Computed values

Calculations on the (101) surface of Ti5Rh4Pt [P4/mmm] (11.4 Å film) with DFT-r2SCAN yield a calculated band gap of 0.00 eV.